First-principles data

Task: estimate the ωB97M-V/SMD//B3LYP-D4 with no outer waters result for the aqueous [VO(C2HO4)(C2H2O4)(OH)(H2O)2]⁺ ion (distorted octahedral, singlet, ligand bound by 2 carboxyl O, protonated at carboxyl O ×3; ligand, in any protonation state: oxalate).
Answer: intrinsic atomic orbital charge on the most positive H 0.453 e